filled skutterudite CeFe4P12 [Im-3] / revPBE+D3 / isotropic modulus of rigidity 149 GPa / isotropic Young's modulus 351 GPa / effective isotropic Poisson ratio 0.181 / stiffness matrix element C11 402 GPa / stiffness matrix element C12 74.7 GPa / stiffness matrix element C13 74.7 GPa